Relaxed structures from a DFT study of interstitial Li at the C core of the basal 30° Shockley partial in SiC (P63mc)

They can include metastable forms and reference structures, such as a clean host or a free molecule. Learned potentials proposed many of the starting structures, and made any amorphous part.

The defect in the dipole's cell (C448LiSi448, charge +1), relaxed in r2SCAN:
897
Lattice="19.1785 -20.1684 -0.681 18.2296 20.1684 0.7312 0 0 12.3107" pbc="T T T"
Si 17.155 0.313 0.038
Si 20.819 -2.199 0.135
C 15.405 -0.33 0.098
Si 11.874 0.271 0.067
C 17.27 -17.957 0.191
Si 20.833 -17.332 0.194
C 20.888 -15.442 0.248
C 20.896 -5.353 0.243
Si 19.107 -4.729 0.231
C 19.052 -2.833 0.161
C 24.431 -2.8 0.186
Si 15.499 -2.22 0.199
Si 26.209 -2.137 0.197
C 15.553 -15.434 0.285
Si 19.113 -14.809 0.259
C 19.141 -12.913 0.29
C 24.502 -12.926 0.313
Si 15.585 -12.289 0.325
Si 20.925 -12.289 0.291
C 15.593 -10.404 0.325
C 20.932 -10.398 0.303
Si 17.37 -9.773 0.303
Si 22.714 -9.762 0.323
C 17.362 -7.879 0.285
C 22.706 -7.861 0.318
Si 15.584 -7.263 0.3
Si 20.919 -7.244 0.284
C 15.564 -5.376 0.274
Si 13.786 -4.76 0.315
Si 24.473 -4.696 0.279
C 13.747 -2.864 0.282
Si 10.248 -2.321 0.344
C 13.806 -12.904 0.364
C 10.257 -10.392 0.427
C 26.288 -10.403 0.384
Si 12.037 -9.778 0.376
C 12.033 -7.894 0.357
Si 10.252 -7.293 0.418
Si 26.284 -7.21 0.392
C 10.248 -5.418 0.423
C 26.28 -5.299 0.359
Si 28.07 -9.766 0.451
C 28.066 -7.855 0.477
Si 8.477 -4.791 0.495
Si 29.895 -4.698 0.543
C 8.487 -2.909 0.533
C 31.673 -5.35 0.596
C 29.94 -2.801 0.604
Si 4.993 -2.223 0.648
Si 8.667 0.251 0.588
C 3.218 -2.845 0.664
Si 31.753 -2.191 0.689
C 5.075 -0.328 0.743
C 31.88 -0.297 0.836
Si 3.323 0.313 0.774
Si 35.42 0.321 0.836
Si 30.142 0.344 0.91
C 3.426 2.202 0.871
Si 7.049 2.791 0.936
C 8.849 2.114 0.988
C 30.203 2.242 1.025
Si 33.739 2.845 0.961
C 7.091 4.685 0.995
Si 5.302 5.34 0.963
Si 7.111 7.863 1.04
Si 28.48 2.971 1.142
Si 10.7 5.302 1.123
Si 32.017 5.374 1.069
C 10.691 7.214 1.124
C 28.491 4.827 1.163
Si 26.71 5.419 1.241
C 26.708 7.297 1.232
Si 12.473 7.858 1.207
Si 28.488 7.902 1.172
C 12.465 9.755 1.216
Si 24.925 10.395 1.227
C 24.927 12.278 1.223
Si 12.472 12.924 1.248
C 24.998 2.252 1.316
C 12.499 4.687 1.261
C 23.182 4.752 1.323
Si 16.081 5.353 1.33
Si 21.405 5.372 1.344
C 16.053 7.248 1.285
C 21.384 7.264 1.31
Si 17.829 7.878 1.305
Si 23.154 7.895 1.285
C 17.818 9.766 1.293
C 23.149 9.775 1.265
Si 14.249 10.392 1.262
Si 19.596 10.399 1.292
C 14.253 12.292 1.282
C 19.603 12.292 1.299
Si 17.826 12.915 1.307
Si 23.156 12.905 1.269
C 17.852 14.805 1.338
C 23.172 14.79 1.299
Si 16.08 15.439 1.338
Si 21.406 15.429 1.335
Si 25.074 0.352 1.438
C 14.342 2.191 1.426
C 19.707 2.216 1.43
Si 12.53 2.793 1.359
Si 17.922 2.839 1.43
Si 23.224 2.864 1.373
C 17.867 4.727 1.36
C 16.132 17.334 1.399
Si 17.92 17.964 1.415
C 23.342 -0.297 1.528
Si 19.811 0.321 1.538
C 18.003 19.859 1.493
C 18.063 -0.321 1.58
Si 14.46 0.302 1.607
C 19.931 -17.959 1.719
Si 18.165 -17.328 1.738
C 16.396 -2.847 1.736
C 21.729 -2.822 1.697
Si 18.155 -2.21 1.689
Si 23.502 -2.181 1.69
C 12.665 -0.353 1.704
C 18.216 -15.439 1.793
Si 16.446 -14.806 1.824
Si 21.791 -14.814 1.796
C 21.819 -12.916 1.828
Si 18.252 -12.29 1.834
Si 23.605 -12.292 1.85
C 18.26 -10.402 1.84
Si 20.039 -9.768 1.838
C 14.695 -7.881 1.848
C 20.031 -7.872 1.825
Si 18.249 -7.254 1.817
C 18.226 -5.365 1.782
C 23.581 -5.334 1.82
Si 16.445 -4.741 1.795
Si 21.782 -4.718 1.776
C 27.206 -2.721 1.816
Si 12.833 -2.236 1.811
C 16.471 -12.913 1.855
Si 12.924 -12.277 1.914
C 12.928 -10.398 1.907
C 23.61 -10.396 1.869
Si 14.703 -9.774 1.867
Si 25.393 -9.758 1.913
C 25.387 -7.847 1.92
Si 12.914 -7.271 1.884
Si 23.597 -7.229 1.861
C 12.894 -5.38 1.868
Si 11.114 -4.766 1.943
Si 27.191 -4.654 1.904
C 11.069 -2.832 1.949
Si 9.363 -9.78 1.974
C 9.36 -7.902 1.961
Si 7.587 -7.282 2.021
Si 28.965 -7.222 2.034
C 7.596 -5.403 2.043
C 28.975 -5.317 2.051
Si 5.834 -4.753 2.103
Si 7.66 -2.263 2.112
Si 29.052 -2.159 2.144
Si 32.58 -4.722 2.159
C 5.874 -2.857 2.16
C 32.632 -2.825 2.227
Si 2.343 -2.209 2.213
C 7.829 -0.37 2.187
Si 34.431 -2.201 2.265
C 2.418 -0.314 2.289
Si 0.664 0.319 2.313
Si 6.021 0.289 2.272
Si 27.636 0.55 2.348
C 34.521 -0.306 2.364
Si 32.762 0.329 2.401
C 6.126 2.174 2.442
Si 4.341 2.822 2.428
C 29.274 -0.293 2.455
C 32.846 2.22 2.495
C 4.395 4.713 2.486
Si 9.782 2.733 2.618
Si 31.092 2.861 2.566
C 9.792 4.647 2.625
C 31.126 4.75 2.614
Si 8 5.313 2.558
C 8.008 7.223 2.584
C 27.62 2.369 2.705
Si 29.37 5.417 2.694
C 29.377 7.295 2.703
Si 9.792 7.853 2.652
C 9.787 9.756 2.679
Si 11.569 10.395 2.746
Si 25.852 2.917 2.825
C 25.828 4.791 2.798
Si 13.399 5.334 2.801
Si 24.055 5.396 2.845
C 13.376 7.233 2.761
C 24.043 7.281 2.821
Si 15.156 7.869 2.812
Si 20.494 7.884 2.847
Si 25.818 7.9 2.777
C 15.144 9.76 2.807
C 20.485 9.77 2.83
C 25.815 9.775 2.758
Si 16.926 10.395 2.829
Si 22.261 10.4 2.809
C 11.569 12.301 2.772
C 16.932 12.292 2.842
C 22.266 12.289 2.81
Si 15.152 12.916 2.83
Si 20.493 12.913 2.838
C 11.607 2.137 2.899
C 22.357 2.23 2.931
C 15.192 4.715 2.87
C 20.528 4.736 2.895
Si 18.748 5.362 2.892
C 18.721 7.256 2.851
C 15.178 14.808 2.861
C 20.515 14.801 2.868
Si 18.746 15.435 2.886
C 18.793 17.33 2.944
C 26.054 -0.247 2.991
Si 22.448 0.335 3.048
C 17.039 2.206 2.978
Si 15.244 2.828 2.953
Si 20.579 2.848 2.954
C 15.406 -0.334 3.136
C 20.7 -0.311 3.096
Si 17.155 0.312 3.092
C 19.05 -2.834 3.242
Si 20.817 -2.199 3.216
C 17.27 -17.957 3.268
Si 20.833 -17.332 3.269
C 20.888 -15.442 3.325
Si 19.112 -14.809 3.336
C 15.564 -5.376 3.348
C 20.896 -5.353 3.323
Si 19.106 -4.729 3.31
C 13.746 -2.868 3.334
C 24.448 -2.787 3.262
Si 15.497 -2.223 3.261
Si 26.237 -2.118 3.281
Si 11.795 0.26 3.296
C 15.553 -15.434 3.362
C 13.807 -12.904 3.442
C 19.141 -12.913 3.368
C 24.499 -12.923 3.391
Si 15.585 -12.289 3.401
Si 20.925 -12.289 3.368
C 15.593 -10.404 3.4
C 20.932 -10.398 3.38
Si 17.37 -9.773 3.379
Si 22.713 -9.762 3.401
C 12.033 -7.894 3.434
C 17.362 -7.879 3.361
C 22.705 -7.862 3.396
Si 15.585 -7.264 3.377
Si 20.918 -7.244 3.363
C 26.282 -5.299 3.435
Si 13.787 -4.762 3.384
Si 24.479 -4.689 3.356
C 10.256 -10.39 3.505
C 26.288 -10.402 3.462
Si 12.037 -9.778 3.452
Si 28.07 -9.766 3.528
Si 10.251 -7.295 3.483
Si 26.285 -7.21 3.469
C 10.245 -5.422 3.488
C 28.067 -7.855 3.554
Si 8.473 -4.798 3.581
Si 29.893 -4.699 3.626
C 8.473 -2.92 3.641
Si 10.226 -2.32 3.584
C 31.672 -5.35 3.675
C 3.217 -2.845 3.734
C 29.936 -2.803 3.694
Si 4.991 -2.223 3.714
Si 31.748 -2.187 3.774
C 5.076 -0.328 3.783
Si 3.322 0.313 3.829
Si 8.592 0.266 3.825
C 31.86 -0.293 3.932
Si 35.422 0.322 3.914
C 3.427 2.202 3.946
Si 30.102 0.352 4.005
Si 7.032 2.807 4.019
Si 33.739 2.846 4.038
Si 5.298 5.346 4.041
C 8.811 2.138 4.082
C 30.205 2.24 4.109
C 7.082 4.696 4.074
Si 32.018 5.374 4.147
Si 7.11 7.864 4.117
C 10.216 -0.509 4.163
Si 28.475 2.927 4.229
C 28.486 4.803 4.245
Si 10.701 5.303 4.195
C 10.691 7.214 4.2
C 12.504 4.691 4.331
Si 26.713 5.413 4.319
C 26.71 7.294 4.31
Si 12.474 7.856 4.284
Si 28.487 7.904 4.251
C 12.465 9.755 4.294
C 23.149 9.775 4.343
Si 14.249 10.392 4.339
Si 24.925 10.396 4.304
C 24.927 12.279 4.298
Si 12.472 12.924 4.326
Si 23.156 12.905 4.343
C 24.998 2.261 4.39
Si 12.541 2.805 4.424
Si 23.225 2.865 4.448
C 17.865 4.725 4.438
C 23.182 4.753 4.4
Si 16.079 5.351 4.407
Si 21.406 5.373 4.421
C 16.052 7.246 4.363
C 21.384 7.265 4.387
Si 17.829 7.877 4.383
Si 23.154 7.895 4.362
C 17.818 9.765 4.37
Si 19.596 10.398 4.37
C 14.253 12.292 4.359
C 19.603 12.292 4.377
Si 17.826 12.915 4.386
C 17.852 14.805 4.416
C 23.171 14.79 4.37
Si 16.08 15.438 4.416
Si 21.406 15.429 4.41
Si 25.114 0.369 4.498
C 14.357 2.192 4.497
C 19.704 2.215 4.509
Si 17.918 2.837 4.508
C 16.132 17.334 4.477
Si 17.921 17.964 4.493
C 23.363 -0.289 4.588
Si 19.799 0.32 4.617
C 18.004 19.859 4.573
C 18.04 -0.32 4.66
Si 14.543 0.301 4.665
C 19.934 -17.96 4.796
Si 18.166 -17.329 4.816
C 16.382 -2.842 4.815
C 21.734 -2.82 4.772
Si 18.145 -2.209 4.768
Si 23.507 -2.174 4.763
C 12.85 -0.369 4.751
C 18.216 -15.44 4.871
Si 16.446 -14.806 4.902
Si 21.787 -14.809 4.875
C 16.471 -12.912 4.933
C 21.817 -12.913 4.906
Si 18.251 -12.29 4.912
Si 23.605 -12.291 4.928
C 18.259 -10.401 4.918
C 23.61 -10.395 4.947
Si 14.708 -9.779 4.945
Si 20.038 -9.768 4.916
C 14.706 -7.894 4.925
C 20.029 -7.871 4.903
Si 18.246 -7.253 4.895
Si 23.598 -7.229 4.937
C 12.93 -5.422 4.945
C 18.221 -5.364 4.86
C 23.582 -5.334 4.894
Si 16.438 -4.739 4.873
Si 21.785 -4.716 4.853
C 27.197 -2.731 4.898
Si 12.881 -2.265 4.878
Si 12.925 -12.276 4.991
C 12.929 -10.396 4.984
Si 25.393 -9.758 4.991
C 9.364 -7.892 5.04
C 25.388 -7.847 4.998
Si 12.932 -7.292 4.961
Si 11.157 -4.856 5.008
Si 27.188 -4.657 4.982
C 11.175 -3.022 4.995
Si 9.365 -9.775 5.053
Si 7.585 -7.286 5.098
Si 28.965 -7.224 5.112
C 7.585 -5.411 5.12
C 28.973 -5.321 5.13
Si 5.822 -4.761 5.179
Si 32.582 -4.723 5.236
C 5.837 -2.872 5.237
Si 7.588 -2.26 5.185
Si 29.022 -2.148 5.223
C 32.637 -2.828 5.303
Si 2.351 -2.209 5.291
Si 34.433 -2.201 5.342
C 7.599 -0.362 5.267
C 2.439 -0.314 5.368
C 34.528 -0.306 5.439
Si 0.673 0.318 5.392
Si 5.912 0.306 5.356
C 29.162 -0.262 5.516
Si 32.774 0.331 5.47
C 6.099 2.189 5.521
Si 4.328 2.835 5.507
C 32.849 2.221 5.573
Si 31.097 2.863 5.64
C 4.388 4.722 5.564
Si 8.001 5.316 5.634
Si 9.797 2.753 5.68
C 9.797 4.657 5.701
C 31.127 4.752 5.691
C 8.008 7.224 5.662
Si 9.793 7.853 5.73
C 27.591 2.372 5.779
Si 29.372 5.42 5.764
C 13.374 7.231 5.84
C 29.378 7.297 5.778
C 9.787 9.756 5.757
C 25.816 9.778 5.835
Si 11.569 10.395 5.823
C 11.569 12.301 5.85
C 10.237 -0.528 5.915
Si 25.838 2.928 5.9
C 25.822 4.798 5.878
Si 13.396 5.331 5.881
Si 24.052 5.399 5.923
C 18.722 7.255 5.928
C 24.042 7.284 5.899
Si 15.155 7.868 5.889
Si 20.495 7.884 5.924
Si 25.818 7.902 5.854
C 15.144 9.759 5.885
C 20.486 9.77 5.907
Si 16.926 10.395 5.907
Si 22.262 10.401 5.887
C 16.931 12.291 5.92
C 22.268 12.291 5.887
Si 15.152 12.916 5.908
Si 20.494 12.914 5.916
C 15.179 14.807 5.939
C 20.517 14.802 5.946
C 25.948 -0.285 6.047
C 11.636 2.16 5.956
C 22.36 2.23 6.008
Si 15.24 2.827 6.032
Si 20.58 2.847 6.031
C 15.19 4.714 5.95
C 20.529 4.736 5.972
Si 18.748 5.362 5.969
Si 18.748 15.436 5.964
C 18.798 17.331 6.022
Si 22.459 0.335 6.115
Si 27.59 0.554 6.142
C 17.035 2.206 6.06
C 15.39 -0.33 6.248
C 20.707 -0.311 6.168
Si 11.88 0.286 6.176
Si 17.147 0.313 6.191
C 17.27 -17.957 6.346
Si 20.833 -17.332 6.349
C 19.051 -2.833 6.317
C 24.432 -2.8 6.341
Si 20.819 -2.199 6.291
C 15.553 -15.434 6.441
C 20.888 -15.442 6.403
Si 19.112 -14.809 6.415
C 19.141 -12.913 6.446
Si 20.925 -12.289 6.447
C 17.361 -7.878 6.441
Si 20.919 -7.244 6.44
C 15.56 -5.374 6.429
C 20.896 -5.353 6.399
Si 19.106 -4.729 6.386
Si 24.473 -4.696 6.434
C 13.737 -2.86 6.434
Si 10.231 -2.389 6.434
Si 15.494 -2.219 6.352
Si 26.209 -2.137 6.353
C 13.806 -12.903 6.52
C 24.501 -12.925 6.469
Si 15.585 -12.289 6.481
C 15.592 -10.403 6.481
C 20.932 -10.398 6.458
C 26.288 -10.402 6.539
Si 12.037 -9.777 6.531
Si 17.369 -9.773 6.458
Si 22.713 -9.761 6.479
C 12.032 -7.892 6.512
C 22.706 -7.86 6.473
Si 15.583 -7.262 6.455
Si 26.284 -7.21 6.548
C 26.28 -5.299 6.514
Si 13.782 -4.759 6.468
C 10.257 -10.391 6.582
Si 28.07 -9.766 6.606
C 28.066 -7.855 6.632
Si 10.252 -7.292 6.572
C 10.246 -5.412 6.573
Si 8.468 -4.803 6.645
Si 29.895 -4.698 6.699
C 8.473 -2.922 6.677
Si 8.603 0.283 6.696
C 31.673 -5.35 6.752
C 3.219 -2.845 6.819
C 29.94 -2.801 6.759
Si 4.994 -2.224 6.802
Si 31.753 -2.191 6.845
C 5.078 -0.328 6.9
Si 3.323 0.313 6.931
C 31.88 -0.297 6.991
Si 35.42 0.321 6.992
C 3.426 2.202 7.027
Si 30.142 0.344 7.065
C 8.842 2.123 7.135
Si 7.04 2.8 7.09
Si 33.739 2.845 7.116
C 7.089 4.69 7.149
Si 5.3 5.343 7.118
C 30.203 2.242 7.181
Si 32.017 5.374 7.225
Si 7.111 7.864 7.195
Si 28.48 2.971 7.298
C 28.491 4.827 7.319
Si 10.699 5.303 7.277
C 10.69 7.213 7.279
Si 28.488 7.902 7.328
C 12.499 4.688 7.415
Si 26.71 5.419 7.396
C 16.053 7.247 7.44
C 26.709 7.297 7.387
Si 12.473 7.857 7.361
Si 23.154 7.895 7.44
C 12.465 9.755 7.371
C 17.818 9.766 7.448
C 23.149 9.775 7.421
Si 14.249 10.392 7.417
Si 19.596 10.399 7.447
Si 24.925 10.395 7.382
C 14.253 12.291 7.437
C 24.927 12.278 7.377
Si 12.472 12.924 7.403
Si 23.156 12.905 7.424
C 24.998 2.252 7.471
Si 12.532 2.797 7.512
Si 23.224 2.864 7.528
C 17.866 4.726 7.515
C 23.182 4.753 7.478
Si 16.08 5.353 7.484
Si 21.405 5.372 7.499
C 21.384 7.264 7.465
Si 17.829 7.877 7.46
C 19.603 12.292 7.454
Si 17.826 12.915 7.463
C 17.852 14.805 7.494
C 23.172 14.79 7.454
Si 16.08 15.439 7.493
Si 21.406 15.429 7.49
Si 25.074 0.352 7.593
C 14.341 2.191 7.581
C 19.706 2.216 7.585
Si 17.921 2.839 7.584
C 16.132 17.334 7.555
Si 17.92 17.964 7.571
C 18.003 19.859 7.649
C 18.058 -0.321 7.733
C 23.342 -0.297 7.683
Si 19.809 0.321 7.692
Si 18.152 -2.21 7.844
Si 23.502 -2.181 7.846
Si 14.456 0.305 7.76
C 19.932 -17.959 7.874
Si 18.166 -17.328 7.894
C 18.216 -15.439 7.948
C 18.224 -5.364 7.937
Si 16.442 -4.74 7.95
Si 21.782 -4.718 7.932
C 16.391 -2.845 7.891
C 21.729 -2.822 7.852
C 12.64 -0.343 7.868
Si 16.446 -14.806 7.979
Si 21.791 -14.814 7.952
C 16.471 -12.913 8.01
C 21.819 -12.916 7.983
Si 18.252 -12.29 7.99
Si 23.605 -12.292 8.006
C 18.26 -10.401 7.995
C 23.61 -10.396 8.024
Si 14.702 -9.772 8.023
Si 20.039 -9.768 7.994
C 14.693 -7.879 8.003
C 20.03 -7.871 7.98
Si 12.912 -7.269 8.039
Si 18.248 -7.253 7.973
Si 23.597 -7.229 8.017
C 12.889 -5.374 8.024
C 23.581 -5.334 7.975
C 27.206 -2.721 7.972
Si 12.833 -2.24 7.967
Si 12.924 -12.277 8.069
C 12.927 -10.397 8.062
Si 9.364 -9.778 8.13
Si 25.393 -9.758 8.069
C 9.362 -7.899 8.117
C 25.387 -7.847 8.075
Si 11.107 -4.767 8.098
Si 27.191 -4.654 8.059
C 11.048 -2.815 8.098
Li 10.379 -0.668 8.051
Si 7.586 -7.284 8.177
Si 28.965 -7.223 8.189
C 7.595 -5.405 8.199
C 28.975 -5.317 8.206
Si 5.833 -4.755 8.258
Si 32.58 -4.722 8.315
C 5.877 -2.857 8.315
Si 7.662 -2.272 8.267
Si 29.052 -2.159 8.299
C 7.855 -0.372 8.336
C 32.632 -2.825 8.383
Si 2.345 -2.209 8.369
Si 34.43 -2.201 8.421
C 2.421 -0.314 8.446
Si 6.024 0.289 8.428
C 34.521 -0.306 8.52
Si 0.666 0.319 8.47
Si 27.636 0.55 8.503
C 29.274 -0.293 8.61
Si 32.762 0.329 8.557
C 6.129 2.173 8.598
Si 4.341 2.821 8.584
C 4.395 4.713 8.642
C 32.846 2.22 8.651
Si 31.092 2.861 8.721
Si 7.999 5.314 8.714
C 8.008 7.223 8.739
Si 9.782 2.738 8.779
C 9.793 4.647 8.78
C 31.126 4.75 8.77
Si 29.37 5.417 8.85
Si 9.792 7.854 8.808
C 9.787 9.756 8.835
C 27.62 2.369 8.861
C 13.376 7.234 8.916
C 29.377 7.296 8.859
Si 25.818 7.901 8.932
C 25.815 9.777 8.914
Si 11.569 10.395 8.901
C 11.569 12.301 8.927
Si 25.852 2.917 8.981
C 15.192 4.715 9.025
C 20.527 4.736 9.05
C 25.828 4.791 8.954
Si 13.399 5.336 8.956
Si 18.747 5.362 9.047
Si 24.055 5.396 9.001
C 18.721 7.255 9.006
C 24.043 7.282 8.976
Si 15.156 7.869 8.967
Si 20.494 7.884 9.002
C 15.144 9.76 8.962
C 20.486 9.77 8.985
Si 16.926 10.395 8.984
Si 22.261 10.401 8.964
C 16.932 12.292 8.997
C 22.267 12.29 8.965
Si 15.152 12.916 8.986
Si 20.494 12.914 8.994
C 15.178 14.808 9.017
C 20.516 14.801 9.024
Si 18.747 15.435 9.042
C 26.054 -0.247 9.146
C 11.62 2.154 9.064
C 17.038 2.206 9.133
C 22.356 2.23 9.086
Si 15.245 2.829 9.109
Si 20.578 2.848 9.109
C 18.795 17.33 9.099
C 20.699 -0.311 9.25
Si 17.153 0.312 9.246
Si 22.447 0.335 9.203
C 15.4 -0.333 9.292
C 17.27 -17.957 9.423
Si 20.835 -17.333 9.425
C 19.049 -2.833 9.396
C 24.448 -2.787 9.418
Si 15.494 -2.223 9.417
Si 20.816 -2.199 9.37
Si 26.237 -2.118 9.436
C 15.553 -15.434 9.518
C 20.889 -15.443 9.481
Si 19.113 -14.809 9.492
C 19.141 -12.914 9.523
C 24.5 -12.923 9.546
Si 20.925 -12.289 9.524
C 20.932 -10.398 9.535
Si 17.369 -9.773 9.535
C 17.361 -7.879 9.517
Si 15.583 -7.263 9.533
Si 20.918 -7.244 9.518
C 15.561 -5.375 9.503
C 20.895 -5.353 9.478
Si 13.783 -4.762 9.543
Si 19.105 -4.729 9.465
Si 24.479 -4.689 9.511
C 13.738 -2.865 9.492
Si 11.875 0.311 9.523
C 13.807 -12.903 9.597
Si 15.585 -12.289 9.556
C 15.592 -10.403 9.555
C 26.288 -10.403 9.617
Si 12.037 -9.777 9.607
Si 22.713 -9.762 9.557
C 12.033 -7.892 9.59
C 22.705 -7.862 9.551
Si 10.252 -7.293 9.641
Si 26.285 -7.21 9.624
C 10.246 -5.414 9.649
C 26.282 -5.299 9.59
C 10.256 -10.39 9.66
Si 28.07 -9.766 9.684
C 28.067 -7.855 9.709
Si 8.468 -4.804 9.741
C 31.672 -5.35 9.83
Si 29.893 -4.699 9.781
C 8.467 -2.926 9.805
C 29.936 -2.803 9.849
Si 10.222 -2.368 9.797
C 3.22 -2.844 9.89
Si 4.997 -2.224 9.873
Si 31.748 -2.187 9.929
C 5.089 -0.328 9.942
Si 3.328 0.312 9.986
Si 8.594 0.274 10.008
C 31.86 -0.293 10.088
Si 35.422 0.321 10.07
C 3.429 2.201 10.102
Si 30.102 0.352 10.16
C 8.817 2.14 10.242
Si 7.034 2.807 10.178
Si 33.739 2.846 10.193
C 7.084 4.696 10.229
Si 5.298 5.345 10.197
C 10.236 -0.511 10.292
C 30.205 2.24 10.265
Si 32.019 5.374 10.302
Si 7.11 7.863 10.273
Si 28.475 2.927 10.384
C 28.486 4.803 10.4
Si 10.701 5.304 10.354
C 10.691 7.214 10.355
Si 12.474 7.857 10.439
Si 28.487 7.904 10.406
C 12.465 9.755 10.449
C 24.998 2.261 10.545
C 12.507 4.7 10.49
Si 26.713 5.414 10.474
C 16.052 7.246 10.518
C 21.384 7.265 10.543
C 26.71 7.294 10.465
Si 17.829 7.877 10.538
Si 23.154 7.895 10.517
C 17.818 9.766 10.526
C 23.149 9.776 10.498
Si 14.249 10.392 10.495
Si 19.596 10.399 10.525
Si 24.925 10.396 10.46
C 14.253 12.292 10.515
C 19.603 12.292 10.532
C 24.928 12.28 10.455
Si 12.472 12.924 10.481
Si 17.827 12.915 10.541
Si 23.156 12.906 10.5
C 23.173 14.791 10.527
Si 12.549 2.821 10.596
Si 23.225 2.865 10.603
C 17.865 4.725 10.594
C 23.182 4.754 10.555
Si 16.079 5.352 10.563
Si 21.406 5.373 10.576
C 17.852 14.805 10.572
Si 16.08 15.438 10.571
Si 21.407 15.43 10.566
C 16.133 17.334 10.632
Si 17.921 17.964 10.649
C 23.363 -0.289 10.743
Si 25.113 0.369 10.653
C 14.361 2.195 10.655
C 19.704 2.215 10.664
Si 17.919 2.837 10.663
C 18.004 19.859 10.728
C 18.041 -0.32 10.813
Si 14.56 0.304 10.835
Si 19.799 0.32 10.771
C 21.733 -2.82 10.927
Si 18.146 -2.209 10.922
Si 23.507 -2.174 10.918
C 12.872 -0.366 10.944
C 19.934 -17.96 10.951
Si 18.167 -17.33 10.971
C 18.216 -15.44 11.026
Si 21.788 -14.81 11.03
C 18.221 -5.363 11.015
C 23.582 -5.334 11.049
Si 16.438 -4.739 11.028
Si 21.785 -4.716 11.008
C 16.382 -2.842 10.969
Si 12.884 -2.266 11.048
Si 16.446 -14.806 11.057
C 16.471 -12.912 11.088
C 21.818 -12.914 11.061
Si 12.925 -12.276 11.146
Si 18.252 -12.29 11.067
Si 23.605 -12.292 11.084
C 12.929 -10.396 11.139
C 18.259 -10.401 11.073
C 23.61 -10.396 11.102
Si 14.708 -9.779 11.1
Si 20.038 -9.768 11.071
Si 25.393 -9.758 11.147
C 14.706 -7.894 11.081
C 20.029 -7.871 11.058
Si 12.932 -7.292 11.118
Si 18.247 -7.253 11.05
Si 23.598 -7.229 11.093
C 12.93 -5.421 11.102
Si 27.188 -4.657 11.137
C 27.197 -2.731 11.053
Si 9.365 -9.775 11.208
C 9.364 -7.892 11.195
C 25.388 -7.847 11.153
Si 11.158 -4.853 11.18
C 11.179 -3.019 11.194
Si 7.585 -7.285 11.257
Si 28.965 -7.224 11.267
C 7.587 -5.409 11.281
C 28.973 -5.321 11.285
Si 5.824 -4.76 11.338
Si 32.582 -4.723 11.391
C 5.84 -2.872 11.397
Si 7.594 -2.257 11.357
Si 2.352 -2.209 11.446
Si 29.022 -2.148 11.378
C 7.618 -0.361 11.446
C 32.637 -2.828 11.458
Si 34.433 -2.201 11.497
C 2.44 -0.314 11.521
Si 0.674 0.318 11.546
Si 5.927 0.304 11.52
C 34.528 -0.306 11.594
Si 32.774 0.331 11.625
C 29.162 -0.262 11.671
C 6.103 2.188 11.678
C 32.849 2.221 11.728
Si 4.332 2.833 11.664
C 4.389 4.72 11.72
Si 9.803 2.748 11.847
Si 31.096 2.863 11.795
C 31.127 4.752 11.846
Si 8.002 5.314 11.791
C 8.008 7.223 11.817
C 27.591 2.372 11.934
C 9.799 4.655 11.858
Si 29.372 5.42 11.919
C 29.378 7.297 11.933
Si 9.793 7.853 11.886
C 9.787 9.756 11.912
C 25.822 4.798 12.033
Si 13.398 5.335 12.041
C 13.375 7.233 11.996
Si 15.156 7.869 12.045
Si 25.818 7.902 12.009
C 15.144 9.76 12.04
C 25.816 9.778 11.991
Si 11.569 10.395 11.979
Si 22.262 10.401 12.042
C 11.569 12.301 12.005
C 22.268 12.291 12.043
C 10.252 -0.517 12.052
C 11.641 2.157 12.115
Si 25.838 2.928 12.055
C 15.191 4.716 12.107
C 20.529 4.736 12.127
Si 18.748 5.362 12.124
Si 24.052 5.399 12.078
C 18.722 7.256 12.084
C 24.042 7.284 12.054
Si 20.495 7.884 12.08
C 20.486 9.77 12.063
Si 16.926 10.395 12.062
C 16.932 12.291 12.075
Si 15.152 12.916 12.063
Si 20.494 12.914 12.071
C 15.179 14.807 12.094
C 20.517 14.802 12.101
Si 18.748 15.436 12.12
C 25.947 -0.285 12.202
C 17.038 2.207 12.216
C 22.36 2.23 12.163
Si 15.242 2.829 12.192
Si 20.58 2.847 12.186
C 18.798 17.331 12.177
C 20.707 -0.311 12.323
Si 22.459 0.335 12.27
Si 27.59 0.554 12.297
